{"compound": "antiparallel bilayer PtSe₂ sliding from AbC AcB to AbC BaC stacking", "system": "vertical pressure P_z = 1 GPa, site labels in bottom-up order, uppercase anions", "method": "optB86b-vdW", "remark": "not checked against measurements; sensitive to the choice of valence shells", "interlayer slip barrier [meV per unit cell]": 40.78, "interlayer slip barrier per unit interface area [meV Å⁻²]": 3.422, "max. interlayer shear stress [MPa]": 806}
{"compound": "parallel-aligned WS₂ bilayer undergoing in-plane interlayer translation from AbA BcB to AbA CaC registry", "system": "vertical pressure P_z = 1 GPa, site labels in bottom-up order, uppercase anions", "method": "optB86b-vdW", "remark": "not checked against measurements; sensitive to the choice of valence shells", "interlayer slip barrier [meV per unit cell]": 20.45, "interlayer slip barrier per unit interface area [meV Å⁻²]": 2.352, "max. interlayer shear stress [MPa]": 649}
{"compound": "an antiparallel bilayer of SnSe2 sliding from AbC AcB to AbC BaC stacking", "system": "under a vertical pressure of 1 GPa, sites lettered from the bottom, anions in capitals", "method": "optB86b-vdW", "remark": "not checked against measurements; sensitive to the choice of valence shells", "interlayer slip barrier [meV per unit cell]": 37.82, "interlayer slip barrier per unit interface area [meV Å⁻²]": 2.976, "max. interlayer shear stress [MPa]": 669}
{"compound": "bilayer of α-In2Se3-type Ga2Se3 (fourfold side down) sliding from AbBcA BcCaB to AbBcA CaAbC stacking", "system": "stacking sequence read from the bottom up, capital letters denote anions", "method": "LDA", "remark": "not checked against measurements; rough, as the gap is nearly or fully closed; a change to the β form may be easier than sliding", "sliding barrier (out of AbBcA BcCaB stacking) [meV per unit cell]": 22.00, "sliding barrier per area (out of AbBcA BcCaB stacking) [meV/Å²]": 1.821, "sliding barrier (out of AbBcA CaAbC stacking) [meV per unit cell]": 13.03}
{"compound": "antiparallel bilayer HfS₂ sliding from AbC AcB to AbC BaC stacking", "system": "vertical pressure P_z = 1 GPa, site labels in bottom-up order, uppercase anions", "method": "rev-vdW-DF2", "remark": "not checked against measurements; sensitive to the choice of valence shells", "interlayer slip barrier [meV per unit cell]": 17.25, "interlayer slip barrier per unit interface area [meV Å⁻²]": 1.522, "max. interlayer shear stress [MPa]": 367}